DFT results

According to HSE, the complex formed by interstitial hydrogen and nitrogen on the oxygen site in zinc oxide (ZnO) (charge +1, spin 1/2, about Cs symmetry, nucleus: Zn with 3 O at 1.89 to 1.91 Å, 1 H at 2.17 Å and 1 N at 2.30 Å, 2.3 Å from the atom with the most spin) has a zinc-67 nuclear quadrupole coupling constant (NQCC) of 55.4 MHz, a η_EFG of 0.05, a Voronoi atomic spin population ρ of 0.037 electrons, an integrated s spin density inside the atomic PAW sphere of -0.008 electrons, a PAW-sphere p spin population of the atom of 0.012 electrons and an integrated d spin density inside the atomic PAW sphere of 0.029 electrons.